Calculated properties

r2SCAN meta-GGA gives antimony at the boron position (Sb_B) in zinc-blende BAs (net spin 1 μB at charge +1 and 0 μB at charge 0) an offset ΔQ of the potential energy curve minima for charge states +1 and 0 of 3.86 amu^½ Å and a peak atomic displacement for the +1/0 charge-state pair of 0.33 Å.
r2SCAN meta-GGA predicts that a vacancy–hydrogen defect pair (V_C–H_i) in cubic C (Fd-3m, #227) (net spin 1 μB at charge 0 and 2 μB at charge -1) (remark: may be a broken-symmetry spin state) has an offset ΔQ of the potential energy curve minima for charge states 0 and -1 of 0.33 amu^½ Å and a peak atomic displacement for the 0/-1 charge-state pair of 0.05 Å.
HSE06 hybrid DFT predicts that substitutional Si on an Hf site near the amorphous HfO2/amorphous InGaZn4O7 interface (2.5 Å into the amorphous HfO2 from interface 1, at a site bonded to 7 O) (remark: one site in one model; a metastable level; includes a wider rearrangement of the stack; involves a charge at which the stack's own anions bond to each other; not converged with the cell's size; this method missed its lab check; includes rebonding) has a total mass-weighted displacement, +2/+1 of 10.0 amu^½ Å.
r2SCAN meta-GGA predicts that mercury at the titanium position (Hg_Ti) in tetragonal TiSrO3 (net spin 0 μB at charge 0 and 1 μB at charge -1, in a metastable form at charge 0) (remark: one charge is never the lowest (negative U); depends on the cell's size; may include a distortion of the host itself) has an offset ΔQ of the potential energy curve minima for charge states 0 and -1 of 2.01 amu^½ Å and a peak atomic displacement for the 0/-1 charge-state pair of 0.16 Å.
DD-r²SCAN predicts that a tellurium–vacancy defect pair (Te_As–V_As) in zinc-blende GaAs (net spin 1 μB at charge +1 and 0 μB at charge 0) (remark: one charge is never the lowest (negative U)) has an offset ΔQ of the potential energy curve minima for charge states +1 and 0 of 10.81 amu^½ Å and a peak atomic displacement for the +1/0 charge-state pair of 0.90 Å.
HISS predicts that a hafnium–magnesium defect pair (Hf_Si–Mg_Si) in beta-Si3N4 (P6_3/m, #176) (net spin 1 μB at charge -1 and 0 μB at charge -2) has an offset ΔQ of the potential energy curve minima for charge states -1 and -2 of 1.46 amu^½ Å and a peak atomic displacement for the -1/-2 charge-state pair of 0.13 Å.
r2SCAN meta-GGA gives Co on Al's site in rhombohedral LaAlO3 (R-3c) (net spin 2 μB at charge 0 and 3 μB at charge -1, in a metastable form at charge 0) (remark: a lower electronic state was found) an offset ΔQ of the potential energy curve minima for charge states 0 and -1 of 1.59 amu^½ Å and a peak atomic displacement for the 0/-1 charge-state pair of 0.12 Å.
DD-r²SCAN predicts that a sulfur–vacancy defect pair (S_O–V_Ga) in beta-Ga2O3 (on the Ga site with 4 O neighbours at a mean 1.84 Å and the O site with 3 Ga neighbours at a mean 1.91 Å, net spin 0 μB at charge -1 and 1 μB at charge -2, in a metastable form at charge -1) (remark: the same atoms are lower as another defect; one charge is never the lowest (negative U)) has an offset ΔQ of the potential energy curve minima for charge states -1 and -2 of 5.24 amu^½ Å and a peak atomic displacement for the -1/-2 charge-state pair of 0.79 Å.
DD-r²SCAN predicts that aluminum at the titanium position (Al_Ti) in anatase (TiO2) (net spin 2 μB at charge +1 and 1 μB at charge 0) (remark: the same atoms are lower as another defect) has an offset ΔQ of the potential energy curve minima for charge states +1 and 0 of 2.44 amu^½ Å and a peak atomic displacement for the +1/0 charge-state pair of 0.20 Å.
DD-r²SCAN predicts that a germanium–copper defect pair (Ge_Si–Cu_i) in diamond cubic Si (net spin 0 μB at charge +1 and 1 μB at charge 0) has an offset ΔQ of the potential energy curve minima for charge states +1 and 0 of 0.26 amu^½ Å and a peak atomic displacement for the +1/0 charge-state pair of 0.01 Å.
HISS gives an aluminum–zirconium defect pair (Al_Si–Zr_Si) in α-quartz SiO2 (net spin 2 μB at charge +1 and 1 μB at charge 0, in a metastable form at charge +1) (remark: the same atoms are lower as another defect) an offset ΔQ of the potential energy curve minima for charge states +1 and 0 of 3.77 amu^½ Å and a peak atomic displacement for the +1/0 charge-state pair of 0.43 Å.
HSE06 hybrid DFT predicts that a lanthanum–vacancy defect pair (La_Zr–V_O) in ordered Hf0.5Zr0.5O2 (Pc, #7) (on the O site with 1 Hf + 2 Zr neighbours at a mean 2.11 Å, net spin 0 μB at charge -1 and 1 μB at charge -2) (remark: one charge is never the lowest (negative U)) has an offset ΔQ of the potential energy curve minima for charge states -1 and -2 of 2.26 amu^½ Å and a peak atomic displacement for the -1/-2 charge-state pair of 0.12 Å.